amorphous InGaZnO4 of low density (5.53 g/cm³), 11 non-hydroxyl O atoms (those within 4 Å of the defect) at interstitial H (charge +1; as a hydroxyl; nearest metals Zn at 2.4 Å, Ga at 2.6 Å, Ga at 2.6 Å, In at 3.1 Å and Zn at 3.2 Å) / r²SCAN (remark: not checked against measurements; a learned potential made the glass; without the cell's charged background, about 0.2 eV higher per unit of positive charge) / mean O 1s binding energy shift in the initial-state approximation, relative to the same atoms without the defect 0.12 eV
amorphous In-Ga-Zn oxide (In:Ga:Zn = 10:1:1), 12 O atoms (those within 4 Å of the defect) at an O vacancy holding one H (charge -1; as H on metal; the missing O was bonded to 2 In and 1 Ga; nearest metals Ga at 2.0 Å, In at 2.7 Å, In at 3.0 Å, In at 3.1 Å and In at 3.4 Å) / r²SCAN (remark: not checked against measurements; a learned potential made the glass; it may ionize in a larger cell; metals trap two of the electrons, and in HSE06 such forms are almost never as stable as charge +1; includes a lasting rearrangement of the glass; without the cell's charged background, about 0.2 eV higher per unit of positive charge) / mean O 1s binding energy shift in the initial-state approximation, relative to the same atoms without the defect 0.21 eV
non-crystalline In–Ga–Zn oxide with [In]:[Ga]:[Zn] = 3:1:1, 13 O atoms (those within 4 Å of the defect) at interstitial H (charge -1; as H on metal; nearest metals In at 1.9 Å, In at 2.1 Å, In at 2.9 Å, In at 3.2 Å and In at 3.7 Å) / r²SCAN (remark: not checked against measurements; a learned potential made the glass; usually not the lowest form at this charge; includes a lasting rearrangement of the glass; without the cell's charged background, about 0.2 eV higher per unit of positive charge) / mean O 1s binding energy shift in the initial-state approximation, relative to the same atoms without the defect -0.15 eV
non-crystalline In–Ga–Zn oxide with [In]:[Ga]:[Zn] = 1:1:2, 12 O atoms (those within 4 Å of the defect) at an O vacancy holding one H (charge +1; as H on metal; the missing O was bonded to 1 Ga and 2 Zn; nearest metals Zn at 1.7 Å, Zn at 1.8 Å, Ga at 2.6 Å, Zn at 3.1 Å and Ga at 3.2 Å) / r²SCAN (remark: not checked against measurements; a learned potential made the glass; without the cell's charged background, about 0.2 eV higher per unit of positive charge) / mean O 1s binding energy shift in the initial-state approximation, relative to the same atoms without the defect 0.07 eV